First-principles data

crystal; symmetry; case; method; remark; result
A15 V₃Pd; Pm-3n; Ru dopant on a Pd site, sublattice concentration 1/8; r2SCAN; -; "a-axis length 4.776 Å; average distance from the dopant site to its 12 nearest neighbors 2.641 Å; per-atom volume change ΔV/V0 -0.304 %"
tetragonal cesium indium bromide Cs₂InBr₅; P4/mmm; -; B3LYP; -; bulk modulus B0 8 GPa
orthorhombic intermetallic VPt₅Ni₆; Immm; neutral Pt vacancy defect (site 3 of 3), 36-atom supercell; TM; -; DOS within ~0.4 eV of EF 1.368 states/eV per atom
monoclinic HgSbTeI; Cm; -; LDA; -; me* 0.23 m_e
vacancy-ordered double perovskite Cs₂SnBr₆; -; (111) surface, slab thickness = 18.7 Å; r2SCAN+D3(BJ); -; calculated VBM–CBM gap 1.95 eV
hexagonal intermetallic Y₃NiZn₂Al₃; P-62m; neutral interstitial He atom, 27-atom host supercell, chemical potentials taken from the elemental phases; HSE06; doubtful: it includes the strain energy of another functional's geometry; E_f 2.12 eV
tetragonal niobium tungsten oxide NbWO₄; I4₁md; (110) surface, slab thickness = 7.3 Å; PBEsol; -; E_surf 1.39 J/m2
orthorhombic intermetallic Mg₂ZrIr₃; Cmmm; -; optB88-vdW; doubtful: it includes the strain energy of another functional's geometry; enthalpy of formation -0.58 eV per atom